* one HF molecule on a freestanding h-BN monolayer with one hydrogen-passivated nanopore (a six-atom hexagon removed, 6 rim atoms, one H per rim atom), at the bottom of the physisorption potential well: r2SCAN+rVV10 distance of its centre of mass from the sheet's mid-plane 2.48 Å, lateral distance of its centre of mass from the defect's centre 2.07 Å, angle between the line from the molecule's F to its H and the normal that points away from the sheet 156 degrees, Bader charge of the molecule -0.06 e, shortest distance from the molecule's H to the sheet's N 1.79 Å, F-H bond length in the molecule 0.952 Å